* hydroxylated monoclinic ZrO2(-111) surface (4.5 bridging OH/nm²), surface Zr atom (bonded to 6 O, and to O of the adsorbate; 1.5 Å below the adsorbate-free surface's top heavy atom) beside intact adsorbed BuPO3H2, coverage 0.75 per nm²: r2SCAN+rVV10 (remark: at best metastable, as a reacted form is lower) shortest bond length Zr-O 2.09 Å, longest bond length Zr-O 2.32 Å, bond length Zr-O (to the adsorbate) 2.18 Å